Compound  Symmetry  Case  Functional  Remark  Result  measured
Hg8SeTe7  Pmm2  -1.2% biaxial strain in the (001) plane  DFT-PBEsol  -  V/N 34 Å³ per atom  -
Cs3RhF6  C2/m  +1% uniaxial strain along [010]  DFT-r2SCAN  -  longest Rh–neighbour distance in the first coordination sphere 1.995 Å; strain averaged over the two transverse directions -0.366 %  -
Ta2O5  C2/m  -2.25% biaxial strain in the (010) plane  DD-RSH-CAM  -  calculated band-gap energy 6.2 eV  unstrained Ta2O5 (phase not stated): band gap 3.9 eV
Ca1 Si2  No. 136  -  DFT-PBEsol  -  density of states within about 0.2 eV of the Fermi energy 0.361 states/eV per atom  -
Y2FeAu  P4/mmm  +0.75% biaxial strain in the (001) plane  DFT-r2SCAN  doubtful  net magnetization 0.5 μ_B/atom  -
Cu1 Ga1 Pd2  No. 123  biaxial ε∥ = +1.6%, (001) plane  HISS  -  V/N 14 Å³ per atom  -
H1 I1 O1 Sr1  No. 12  -  DFT-r2SCAN  -  calculated Eg (direct) 4.570 eV  -
Hf2 W7  No. 164  -  r²SCAN+rVV10  -  density of states within about 0.2 eV of the Fermi energy 0.698 states/eV per atom  -
Cu1 Nb1 O3  No. 12  under uniaxial strain of +0.5% in the [001] direction  DFT-r2SCAN  -  longest Cu–neighbour distance in the first coordination sphere 1.870 Å; strain averaged over the two transverse directions -0.053 %  -
Cs2Cu2HfSe4  C222  -  DFT (LDA)  -  direction-averaged hole mass mh (harmonic mean) 1.643 mₑ  -
NiPt  Amm2  +0.5% uniaxial strain along [001]  DFT-r2SCAN  -  net magnetization 0.6 μ_B/atom  unstrained NiPt (disordered, Fm-3m): saturation moment per atom 0.25 μB (disordered, vibrating sample magnetometer)
Mg1 Pb1 S1 Se1  No. 160  -  DFT-PBEsol  -  lowest ω_opt(Γ) (< 0 if imaginary) 74.25 cm⁻¹  -
Pd3 Sb2 Sn3  No. 166  -  DFT-HSE06  -  compression modulus 80 GPa  -
Br12 Os1 S2  No. 12  P = 0.5 GPa  DFT-HSE06  -  calculated band-gap energy 1.2 eV  -
K4CuAgSbBi  Cm  +0.5% uniaxial strain along [001]  DFT-r2SCAN  -  a-axis length 8.162 Å; unit-cell parameter b 10.60 Å; c-axis length 6.329 Å; theoretical density 3.998 g/cm³; mean nearest-neighbor separation 3.073 Å; shortest Ag–neighbor distance in the first coordination shell 2.690 Å  -
C5FeO5  C2/c  at 1 GPa  HSE06+D3  doubtful: two programs disagree under rVV10  average electron effective mass 3.21 mₑ  -